First-principles data

With HSE06-D3(BJ)//r²SCAN+rVV10, we obtain for the reaction O-[C4H12NSi]* + Hf(NEtMe)4 → O-Hf(NEtMe)3* + [C4H12NSi]NEtMe (Hf(NEtMe)4 = tetrakis(ethylmethylamido)hafnium) at a full inhibitor layer of bis(dimethylamino)dimethylsilane (bound by SiMe2(NMe2)2 + H* → SiC4H12N* + C2H7N; 2.1 per nm²), less one molecule per cell, on amorphous SiO2 surface bearing 4.1 OH groups per nm² (1.45 nm² surface unit cell) (remark: not checked against measurements; one patch of a glass that a learned potential made; the reference layer relaxed to a lower form; the slab has a lower form) a transition-state energy relative to the separated reactants of 1.18 eV, an activation barrier from the adsorbed state of 2.19 eV, a ΔEr for forming the adsorbed products from the non-interacting reactants of -0.59 eV and an E(separated products) − E(separated reactants) of -0.11 eV.
Calculations on the reaction [C2H3O2]* + MoCl5 → Cl* + [C2H3O2]MoCl4 at a full inhibitor layer of acetic acid (bound by AcOH + NH2* → C2H3O2* + NH3; 4.3 per nm²) on a-Si3N4 slab terminated by NH2 (4.3 nm⁻²) and NH (4.3 nm⁻²) (1.16 nm² surface unit cell) with optB88-vdW//r²SCAN+rVV10 (remark: not checked against measurements; an unconfirmed saddle; its edge-sharing tetrahedra may be unusually reactive; one patch of a glass that a learned potential made; the slab has a lower form) yield a transition-state energy relative to the separated reactants of 0.96 eV and an activation barrier from the adsorbed state of 1.85 eV.
Calculations on the reaction RuO4 → RuO3* + O* at a full inhibitor layer of methanesulfonic acid (bound by MeSO3H → CH3SO3* + ½ H2; 5.7 per nm²) on bare Ru(0001) (1.57 nm² cell) with rev-vdW-DF2//r²SCAN+rVV10 (remark: not checked against measurements; includes a rearrangement of the surface; the inhibitors move aside, over an unknown barrier; the top may be a constrained point on the way into the layer) yield a transition-state energy relative to the separated reactants of 0.99 eV and a transition-state destabilization by the inhibitor (positive if raised), inhibited minus uninhibited surface at their respective best sites of 5.53 eV.
Calculations on the reaction Al-O + H2O → Al-OH + H-O of one molecule with one Al-O bond in amorphous Al2O3 (at one 1.72 Å bond picked for a low transition state, with the attacked Al bonded to 4 O, and the leaving O to 3 Al at angles of 127° and 148° to the bond) with rev-vdW-DF2 on r²SCAN+rVV10 geometries (remark: barely checked against measurements; a learned potential made the glass; other bonds change too; probably about 0.2 eV too low, to judge by coupled cluster on molecules; the search is unsure in glasses with a metal; the attacked bond doesn't fully break; includes a lasting rearrangement of the glass; a higher saddle may lie on the way) yield a saddle-point energy (isolated molecule + pristine glass taken as zero) of -0.15 eV.